First-principles data

GaAl5As6 (Pmm2), Sb substituting for As (site 2 of 4), 1 in 12; PET-OMAD-S (machine-learned potential); substitution energy E_sub 0.66 eV
ordered HfSnS3.5Te0.5 (Cm, #8), Zr incorporated on the Hf sublattice, 1 in every 4 substituted; WC (remark: doubtful: it includes the strain energy of another functional's geometry); substitution energy E_sub 0.00 eV
ScInSi2O7 (C2), Ga substituting for Si, 1 in 6; SevenNet-l3i5 (machine-learned potential); substitution energy E_sub 4.80 eV
CdCl2, S incorporated on the Cl sublattice in a sheet, 1 in every 24 substituted; PBEsol; substitution energy E_sub 2.69 eV